Simulation summary

Formula; Case; Theory; Remark; Result
Ti(CH3)I3* + H* → TiI3* + CH4* on Al-terminated Al3Ti(110); -; harmonic transition-state theory on optB88-vdW//rev-vdW-DF2; "the same calculation in rev-vdW-DF2 missed its lab check on barriers; a lower path, on which other bonds change too, may exist"; "log10 of the forward rate constant in s⁻¹ (200 °C, per site at unit coverages) 1.0; log10 of the forward rate constant in s⁻¹ (300 °C, per site at unit coverages) 3.3; log10 of the forward rate constant in s⁻¹ (400 °C, per site at unit coverages) 4.9; log10 of the backward rate constant in s⁻¹ (300 °C, per site at unit coverages) -3.1"
the reaction Mo((CH3)3CN)2(N(CH3)2)* → Mo((CH3)3CN)2* + N(CH3)2* on Mo/N-terminated β-Mo2N(001); -; harmonic transition-state theory on rev-vdW-DF2; "this method missed its lab check on barriers; the program warned about an electronic state"; "log10 of the forward rate constant in s⁻¹ (200 °C) 6.7; log10 of the forward rate constant in s⁻¹ (300 °C) 7.9; log10 of the forward rate constant in s⁻¹ (400 °C) 8.8; log10 of the backward rate constant in s⁻¹ (300 °C, per site at unit coverages) 5.8"
AlHCl2(ads) → AlHCl(ads) + Cl(ads) on the Ru(0001) surface; -; harmonic transition-state theory on rev-vdW-DF2; "this method missed its lab check on barriers; the saddle is mainly another motion than the bond's breaking"; "log10 of the forward rate constant in s⁻¹ (200 °C) 11.5; log10 of the forward rate constant in s⁻¹ (300 °C) 11.7; log10 of the forward rate constant in s⁻¹ (400 °C) 11.8; log10 of the backward rate constant in s⁻¹ (300 °C, per site at unit coverages) 8.5; log10 of the reaction probability per collision from the gas (300 °C) 0.0"
cyclo[CH(SiI3)CHCHCHCH](a) → Cp(a) + SiI3(a) step on a TaSi2(10-12) slab with Si termination; -; harmonic transition-state theory on optB88-vdW//rev-vdW-DF2; the same calculation in rev-vdW-DF2 missed its lab check on barriers; "log10 of the forward rate constant in s⁻¹ (200 °C) 5.1; log10 of the forward rate constant in s⁻¹ (300 °C) 6.7; log10 of the forward rate constant in s⁻¹ (400 °C) 7.9; log10 of the backward rate constant in s⁻¹ (300 °C, per site at unit coverages) -0.4; log10 of the reaction probability per collision from the gas (300 °C) -0.8"
decomposition of the WI adsorbate to W and I adatoms on silicon-terminated tetragonal WSi2(112); -; harmonic transition-state theory on rev-vdW-DF2; this method missed its lab check on barriers; "log10 of the forward rate constant in s⁻¹ (200 °C) -4.0; log10 of the forward rate constant in s⁻¹ (300 °C) -1.1; log10 of the forward rate constant in s⁻¹ (400 °C) 0.9; log10 of the backward rate constant in s⁻¹ (300 °C, per site at unit coverages) 7.6"
the reaction Ni(iPr-amd)* → Ni* + iPr-amd* on Ni-terminated δ-Ni2Si(100) (axes b < a < c); iPr-amd: N,N'-diisopropylacetamidinate; harmonic transition-state theory on optB88-vdW//rev-vdW-DF2; the same calculation in rev-vdW-DF2 missed its lab check on barriers; "log10 of the forward rate constant in s⁻¹ (200 °C) 7.4; log10 of the forward rate constant in s⁻¹ (300 °C) 8.4; log10 of the forward rate constant in s⁻¹ (400 °C) 9.1; log10 of the backward rate constant in s⁻¹ (300 °C, per site at unit coverages) 7.8"
reaction of adsorbed Al(CH3) with adsorbed H to give adsorbed Al and adsorbed CH4 on the Al/Rh-terminated (110) surface of RhAl; -; harmonic transition-state theory on rev-vdW-DF2; this method missed its lab check on barriers; "log10 of the forward rate constant in s⁻¹ (200 °C, per site at unit coverages) -7.5; log10 of the forward rate constant in s⁻¹ (300 °C, per site at unit coverages) -3.9; log10 of the forward rate constant in s⁻¹ (400 °C, per site at unit coverages) -1.5; log10 of the backward rate constant in s⁻¹ (300 °C, per site at unit coverages) 1.6"
adsorbate reaction H2* + F* ⟶ HF* + H* on the (111) surface of rhodium; -; harmonic transition-state theory on r²SCAN+rVV10//rev-vdW-DF2; "the same calculation in rev-vdW-DF2 missed its lab check on barriers; the slab's lower magnetic state isn't used"; "log10 of the forward rate constant in s⁻¹ (200 °C, per site at unit coverages) 8.8; log10 of the forward rate constant in s⁻¹ (300 °C, per site at unit coverages) 9.3; log10 of the forward rate constant in s⁻¹ (400 °C, per site at unit coverages) 9.7; log10 of the backward rate constant in s⁻¹ (300 °C, per site at unit coverages) 7.6"
the reaction WOF3* → WF3* + O* on W(110); -; harmonic transition-state theory on RPBE//rev-vdW-DF2; the barrier may be too low, as DFT didn't follow the whole path; "log10 of the forward rate constant in s⁻¹ (200 °C) 5.0; log10 of the forward rate constant in s⁻¹ (300 °C) 6.3; log10 of the forward rate constant in s⁻¹ (400 °C) 7.2; log10 of the backward rate constant in s⁻¹ (300 °C, per site at unit coverages) 2.8"
reaction MoF2* + H* → MoF* + HF* on the Mo(110) surface; -; harmonic transition-state theory on rev-vdW-DF2; "this method missed its lab check on barriers; a lower path, on which other bonds change too, may exist"; "log10 of the forward rate constant in s⁻¹ (200 °C, per site at unit coverages) -10.4; log10 of the forward rate constant in s⁻¹ (300 °C, per site at unit coverages) -6.1; log10 of the forward rate constant in s⁻¹ (400 °C, per site at unit coverages) -3.0; log10 of the backward rate constant in s⁻¹ (300 °C, per site at unit coverages) 9.3"
elementary step CH2N* → HCN* + H* at the Co/Si-terminated (100) surface of CoSi; -; harmonic transition-state theory on optB88-vdW//rev-vdW-DF2; the same calculation in rev-vdW-DF2 missed its lab check on barriers; "log10 of the forward rate constant in s⁻¹ (200 °C) 4.9; log10 of the forward rate constant in s⁻¹ (300 °C) 6.5; log10 of the forward rate constant in s⁻¹ (400 °C) 7.6; log10 of the backward rate constant in s⁻¹ (300 °C, per site at unit coverages) 9.6"
fragmentation Ta(HCl)(NH2)Cl2(a) → Ta(NH2)Cl2(a) + HCl(a) on (10-11)-oriented ε-TaN with nitrogen termination; -; harmonic transition-state theory on rev-vdW-DF2; "this method missed its lab check on barriers; a reactant or product has no intact minimum"; "log10 of the forward rate constant in s⁻¹ (200 °C) 10.9; log10 of the forward rate constant in s⁻¹ (300 °C) 11.3; log10 of the forward rate constant in s⁻¹ (400 °C) 11.5"